Computed values

compound, symmetry, case, functional, remark, result
As3B5PSb, R3m, +1% (0001) biaxial strain, DFT-r2SCAN, -, hole conductivity effective mass (directional harmonic mean) 0.271 m_e; energy difference ΔE with respect to the unstrained lattice 2.999 meV atom⁻¹; mean in-plane stress σ_∥ (positive = tensile) 3.409 GPa
Co3Zn2Si, P-3m1, -, optPBE-vdW, -, ΔH_f -0.20 eV/atom
cubic perovskite CuLaO3, -, -, DFT-r2SCAN, -, ΔH_f -2.28 eV/atom
Cd5BeS3Te3, Cm, "-3.6% biaxial strain in the (001) plane, other dimensions held", r2SCANh, -, calculated band gap 1.85 eV
IrCo3, Imm2, -, DFT-HSE06, doubtful: it includes the strain energy of another functional's geometry, ΔH_f 0.00 eV/atom
Mn3Ni2Pt2Ru3, P4mm, -, PET-OMat-S (machine-learned potential), not the ground state, Hill shear modulus 83.66 GPa; Young's modulus E in the Hill approximation 218.8 GPa; second-order elastic constant C11 313.6 GPa; second-order elastic constant C12 88.99 GPa; second-order elastic constant C13 160.0 GPa; second-order elastic constant C33 261.8 GPa
C6FI2N3O6, C2, at 1 GPa, HISS, -, calculated lowest direct bandgap 3.337 eV
Mo4STe9Zr, Cm, -, DFT-HSE06, -, density of states within about 0.4 eV of the Fermi energy 0.211 states/eV per atom